Calculated properties

o-HfO2 in Pca21, O–Zr complex (O_{i}–Zr_{Hf}), charge +1, spin 1/2, about C1 symmetry, nucleus: O with 2 Hf at 2.06 to 2.10 Å and 1 Zr at 2.18 Å, 3.4 Å from the atom with the most spin by HSE (remark: this charge is never the stable one; the electron may be partly the host's own) => Fermi contact hyperfine coupling a_iso of ¹⁷O -4.18 MHz, axial component of the ¹⁷O hyperfine tensor, (A∥ − A_iso)/2 -3.83 MHz, ¹⁷O quadrupolar coupling constant C_Q 1.77 MHz, η 0.61, ∫(ρ↑ − ρ↓) dV over the atom's Voronoi cell 0.021 electrons, integrated s spin density inside the atomic PAW sphere 0.001 electrons
H-terminated diamond(111) (one H per surface C atom), band of the C-H stretch of CH bonded to three C (the lower in wavenumber of 2 such; one mode per cell) at the reacting site after the step C-H* + Hf(NMe2)4 → C-Hf(NMe2)3* + HNMe2, 0.9 nm² surface cell by rev-vdW-DF2 (remark: not checked against measurements; the product may have lower forms) => IR intensity per cell with the field normal to the surface 20 km/mol
indium gallium oxide (amorphous, 1 In per 2 Ga), O atom (bonded to 2 In and 1 Ga; 2.66 Å from the defect) at interstitial H (charge -1; as H on metal; nearest metals Ga at 1.6 Å, In at 1.9 Å, Ga at 2.9 Å, Ga at 3.3 Å and In at 3.6 Å) by r²SCAN (remark: not checked against measurements; a learned potential made the glass; usually not the lowest form at this charge; without the cell's charged background, about 0.2 eV higher per unit of positive charge; with the core hole its sign may differ) => O 1s binding energy shift in the initial-state approximation, relative to the O mean in the pristine film -0.60 eV, initial-state chemical shift of the O 1s XPS binding energy from the same atom's defect-free value -0.36 eV
gallium zinc oxide (amorphous, 2 Ga per 1 Zn), O atom (bonded to 2 Ga and 1 Zn; 2.92 Å from the defect) at an O vacancy (charge 0; the missing O was bonded to 3 Ga; nearest metals Ga at 1.6 Å, Ga at 1.7 Å, Zn at 3.4 Å, Zn at 3.4 Å and Ga at 3.5 Å) by r²SCAN (remark: not checked against measurements; a learned potential made the glass; includes a lasting rearrangement of the glass; with the core hole its sign may differ) => O 1s binding energy shift in the initial-state approximation, relative to the O mean in the pristine film -0.24 eV, initial-state chemical shift of the O 1s XPS binding energy from the same atom's defect-free value -0.01 eV
wurtzite ZnO in P63mc, Na on Zn's site next to S on O's site, in its lowest form at each charge by DD-r2SCAN (remark: the pair may not be bound; its two charges lie on unlike sites or axes; not checked against measurements) => (1-/1+) CTL above the VBM 1.25 eV, shift per unit pressure of the (+1/-1) defect level measured from the valence band edge, E_T − E_V -8 meV/GPa, pressure coefficient of the depth of the (+1/-1) charge transition level below the conduction band edge 24 meV/GPa
HfSSe (Se-Hf-S from the bottom) on HfS2 bilayer in AbC AbC stacking, stacking notation starts at the bottom, capitals mark anions, common in-plane lattice imposed on the layers by HSE06-D3(BJ) on r2SCAN+rVV10 geometries (remark: not checked against measurements) => change in electrostatic potential from the bottom vacuum to the top vacuum 9.4 mV
C2H4 on unpassivated GaN(10-10), non-dissociative adsorption, θ = 1.01 nm⁻² by RPBE-D3//r2SCAN+rVV10 (remark: not checked against measurements) => adsorption energy (negative if bound) -1.50 eV
gaseous RhMe(CO)2, name: dicarbonyl(methyl)rhodium by binary-encounter-Bethe (BEB) theory on G0W0 levels//ωB97X-D3(BJ) (remark: not checked against measurements) => peak electron-impact total ionization cross section (TICS) 16.1 Å², electron impact energy at maximum σ_ion 81 eV